La2RuNi3Si4 (P-4m2) by r2SCAN+rVV10 → enthalpy of formation -0.82 eV per atom
Co2SnGe (P21/c), (010) surface, 9.4 Å film by MS-B86bl (remark: doubtful: it includes the strain energy of another functional's geometry) → specific surface energy 1.59 J/m^2
CoPd₃Ni₄ (Pm), neutral V_{Ni} (site 4 of 4), 32-atom simulation cell, with respect to the elemental phases by DFT (r2SCAN) → formation energy E_f 1.21 eV
(100) YAlN₂ surface (Pna2₁), 11.9 Å thick film by DFT (LDA) → ionization potential 3.51 eV
Ca3Pd2Au (Cmmm) by hybrid DFT (HSE06) → electronic density of states near the Fermi level (within about 0.2 eV) 0.257 states/eV per atom
Mg₂Ga (P6₃/mmc) by hybrid DFT (HSE06) → electronic density of states near the Fermi level (within about 0.2 eV) 0.340 states/eV per atom
MgNbCo2 (Fm-3m), (110) surface, 6.3 Å film by HISS → electronic density of states near the Fermi level (within about 0.2 eV) 0.355 states/eV per atom, near-E_F spin polarization -2.09 %, maximum spin magnetic moment on a single atom 1.815 μB
Ni3In (P63/mmc), Ag substituting for Ni, 16.7% Ag by DFT-PBEsol → maximum spin magnetic moment on a single atom 0.000 μB
high-pressure clinoenstatite (MgSiO3) (C2/c), C substituting for O (4-fold site), 8.33% C by v2-sregTM → net spin magnetisation per cell 2.006 μB, maximum spin magnetic moment on a single atom 0.796 μB
NbTa₇Mo (Imm2) by SevenNet-l3i5 (machine-learned potential) → V/N 18.0 Å3/atom
RbAgO2 (Pmmm) by HSE12 → computed width of the largest electronic gap close to E_F 2.782 eV, computed energy of the lowest unoccupied state relative to the highest occupied state 2.782 eV
MgZnPb₆S₈ (P1̄) by PET-OMAD-S (machine-learned potential) → modulus of rigidity (Hill average) 22.29 GPa, Young's modulus (Voigt–Reuss–Hill average) 57.04 GPa, maximum phonon frequency at Γ (simulation cell) 254.6 cm⁻¹, Poisson's ratio (Voigt–Reuss–Hill average) 0.280, polycrystalline P-wave velocity 3.217 km/s, v_t (polycrystal) 1.779 km/s